Simulation summary

Calculations on Al3B4N6P (Imm2, no. 44) ((100) biaxial strain, ε = +3%) with RPBE yield a D(E) averaged from about 0.4 eV below to about 0.4 eV above E_F of 0.082 states/eV per atom.
With PET-OMAD-S (machine-learned potential), we obtain for Au2Ag7Sn3 (Amm2, no. 38) a formation energy per atom of 0.1 eV per atom.
Calculations on W4Se7Te (Cm, no. 8) with GFN1-xTB (tight binding) yield a m_h* (harmonic average over directions) of 1.107 m0.
With vdW-DF-cx, we obtain for ScBi2FeO6 (C2/m, no. 12) (with the lattice vectors of RuBi2FeO6) a D(E) averaged from about 0.2 eV below to about 0.2 eV above E_F of 0.393 states/eV per atom, a spin polarization ratio near the Fermi energy of -71.36 % and a maximum atom-resolved spin moment of 2.073 μB.
With PBE, we obtain for Sn3GeSi2N8 (C2, no. 5) (uniaxial strain ∥ [010]: +0.8%) an electron effective mass of 0.19 m0.
Calculations on a 2D slab of WS2 (uniaxial strain of +3.2% in the sheet plane, transverse to the shortest primitive vector) with PET-OMat-S (machine-learned potential) yield a lowest ω_opt(Γ) (< 0 if imaginary) of 279.0 cm⁻¹.
Calculations on a 2D slab of InCl with PW91 yield a conduction band minimum below the vacuum level of 2.4 eV.
With SevenNet-0 (machine-learned potential), we obtain for Sn2ZnSe3 (I4/mmm, no. 139) an average volume per atom of 26 Å³ per atom.
Calculations on GeSiO4 (Cmmm, no. 65) with PBEsol yield a calculated E_g of 2.9 eV.
Calculations on Na6Ni2O5 (P42/mnm, no. 136) with r²SCAN yield a magnetic moment of 0.0 μB per atom.
Calculations on TiSnS4 (P2/m) (on the lattice of ZrSnS4) with PBE yield a D(E) averaged from about 0.2 eV below to about 0.2 eV above E_F of 0.186 states/eV per atom.
Calculations on CuPt-ordered GaInSb2 (R3m) with PBE+D3 yield a relative energy vs. P-4m2 ordering of 5.953 meV atom⁻¹.
Calculations on antiperovskite Ca3SnO (Pm-3m, no. 221) ((001) biaxial strain, ε = -0.75%) with PBE yield a lowest ω_opt(Γ) (< 0 if imaginary) of 111.7 cm⁻¹.
With PET-MAD-S 1.6+D3(BJ) (machine-learned potential), we obtain for Y2Sc3Al2N7 (Imm2) (remark: without LO-TO splitting) a top zone-centre optical mode of 743 cm⁻¹.
With EAM (force field), we obtain for hcp Cu (uniaxial strain ∥ [11-20]: +2%) an E(ε) − E(0) of 1.604 meV atom⁻¹ and a stress along the uniaxial loading direction (positive for tension) of 2.067 GPa.
With r²SCAN, we obtain for CdNiS2 (R3m, no. 160) a calculated E_g of 0.0 eV.